First-principles data

Compound & Symmetry & Case & Functional & Remark & Strain energy Es [meV atom⁻¹] \\
\hline
MgAlIn₂ & I4̄m2, #119 & biaxially strained by +3% in the (001) plane, cell otherwise fixed & LAK & doubtful & 11.54 \\